rhombohedral Pd₃Na in R3̄m, rhombohedral | r2SCAN meta-GGA | Fermi velocity: 4.29 10⁵ m/s
monoclinic Au₂ZnO₄ in C2/c, monoclinic | r2SCAN meta-GGA | formation enthalpy: -0.6 eV atom⁻¹
tetragonal Co₂CaGe₂ in I4/mmm, tetragonal, wavelength: 633, thickness: 10 | PBEsol, from the optical spectrum | intraband plasma frequency: 3.77 eV
tetragonal Ta₂O₅ in I4₁/amd, tetragonal | r2SCAN meta-GGA | optical dielectric constant: 4.87 | lowest zone-centre optical mode frequency: -16 cm^-1 | highest zone-centre phonon wavenumber with the longitudinal-optical (LO) correction: 1000 cm^-1 [expt.: Ta2O5 (phase not stated): electronic permittivity 4.84 (refractive index squared)]
orthorhombic KGe₂SiP₃ in Pmc2₁, orthorhombic | r2SCAN, of the electrons alone, at long wavelengths | Δn: 0.743 | refractive index: 2.674
SiSbH in Cmc21 | r2SCAN+rVV10 | electron effective mass: 0.30 mₑ
triclinic Al₂TlAsSe₆ in P1, triclinic | r2SCAN+rVV10 (remark: without LO-TO splitting) | highest phonon wavenumber at q = 0 (without LO–TO splitting): 406 cm^-1
C15 Al₂Sc in Fd3̄m, cubic | phonons alone in PBEsol, at 300 K | electron mean free path at room temperature: 8.2 nm
hexagonal SnBa₃O₃Te in P6₃mc, hexagonal | r2SCAN with independent particles and HSE06's gap, where absorption reaches 1 per μm (remark: 0.40 eV above the gap) | photon energy at which the absorption coefficient reaches 1 μm⁻¹: 2.87 eV
monoclinic KSbBr₂Cl₂ in P2/c, monoclinic | an optimally tuned hybrid (PBE-based, with a spin-orbit correction) | calculated direct–fundamental bandgap difference (optimally tuned hybrid functional): 0.13 eV
rhombohedral BiAu₃K₃Sb in R3m, rhombohedral | r2SCAN+rVV10 with independent particles and r2SCAN+rVV10's gap | independent-particle electronic dielectric constant: 12.40 | spread in the absorption edge across light polarizations: 0.57 eV
RbBaLaTi3O9 in Cm, gap: HSE06, wavelength: 1550, thickness: 500 | an independent-particle absorption spectrum (r2SCAN, shifted to HSE06's gap) | calculated energy of the absorption threshold above the fundamental gap: 0.82 eV | 1550 nm refractive index: 2.23 | optical birefringence at 1550 nm: 0.053
rhombohedral Na₂F in R3̄m, rhombohedral | r2SCAN+rVV10 | magnetic moment per atom: 0.0 μB/atom
BaAu2Al2 in I4/mmm | r2SCAN meta-GGA | magnetic moment per atom: 0.0 μB/atom
Ba2HfSe2S2 in I4/mmm | r2SCAN+rVV10 | D_calc: 5.62 g/cm³ | E_coh: 5.46 eV atom⁻¹
rhombohedral Pb₃In in R3̄m, rhombohedral | r2SCAN meta-GGA | volume per atom: 30 Å3/atom
tetragonal Ru₂Fe₄Ti₃Si₃ in I4/mmm, tetragonal | r2SCAN meta-GGA | D_calc: 7.56 g/cm³ | E_compound − E_competing phases: 27 meV per atom | E_coh: 5.59 eV atom⁻¹
monoclinic NaSH in P2₁/m, monoclinic | r2SCAN+rVV10 | formation enthalpy: -0.8 eV atom⁻¹ [expt.: NaSH (R-3m): formation enthalpy -237.23 kJ/mol (298 K)]
trigonal Mg₂Li₄CS₂ in P3̄m1, trigonal | r2SCAN+rVV10 with independent particles and HSE06's gap, where absorption reaches 1 per μm (remark: by direct transitions alone, 0.72 eV above the indirect gap) | photon energy at which the absorption coefficient reaches 1 μm⁻¹: 2.58 eV
LiSbS2 in R-3m | DFT (PBE) | formation enthalpy: -0.7 eV atom⁻¹
alpha-PdCl₂ in Pnnm, orthorhombic | r2SCAN+rVV10, averaged at 300 K | avg. mh*: 2.31 mₑ
CsCl-type MoTa | r2SCAN meta-GGA | formation enthalpy: -0.2 eV atom⁻¹
triclinic RbH₂PO₃ in P1, triclinic | HSE06 hybrid DFT | calculated electronic band gap: 7.4 eV
tetragonal OsTcWSc in P4/nmm, tetragonal | r2SCAN meta-GGA | formation enthalpy: -0.3 eV atom⁻¹
LiLuHfTe4 in P2/m | r2SCAN meta-GGA | D_calc: 6.90 g/cm³ | E_compound − E_competing phases: 23 meV per atom | E_coh: 4.29 eV atom⁻¹
trigonal CuSbPoI₂ in P3m1, trigonal | HSE06 with spin-orbit coupling | HSE06 Rashba coefficient αR at the VBM: 3.59 eV Å | overall single-axis fraction of the CBM spin texture (HSE06): 50 % | difference between the minimum direct gap and the fundamental gap (HSE06+SOC): 0.02 eV | overall uniaxial spin fraction at the valence band maximum in HSE06: 50 % | valley splitting at the valence band maximum (HSE06): 0.000 meV
tetragonal CuBO₂ in I4̄2d, tetragonal | r2SCAN meta-GGA | electron effective mass for density of states calculations: 0.54 mₑ | minimum directional electron effective mass: 0.50 mₑ | electron effective mass in the heaviest direction: 0.63 mₑ | vertical energy gap from the conduction band edge to the next band up: 3.28 eV | density of states effective mass of holes mdh: 22.29 mₑ | mh* along the lightest direction: 6.58 mₑ
monoclinic InY₃Sb₄O₁₆ in P2, monoclinic | HSE06 hybrid DFT | bandgap calculated with spin–orbit coupling (SOC): 3.63 eV | D_calc: 5.99 g/cm³ | E_compound − E_competing phases: 115 meV per atom
CaPdTe in F-43m | r2SCAN+rVV10 | lowest optical phonon frequency: 101 cm^-1 | highest zone-centre phonon wavenumber with the longitudinal-optical (LO) correction: 216 cm^-1
orthorhombic MgNaPO₄ in Pnma, orthorhombic | r2SCAN+rVV10 | D_calc: 3.08 g/cm³ | E_compound − E_competing phases: -22 meV per atom | E_coh: 5.30 eV atom⁻¹
cubic PdSiSe in P2₁3, cubic | r2SCAN+rVV10 | D_calc: 6.70 g/cm³ | E_compound − E_competing phases: 165 meV per atom | E_coh: 4.42 eV atom⁻¹
Ca6SiN2Se in Imm2 | HSE06 hybrid DFT | formation enthalpy: -1.0 eV atom⁻¹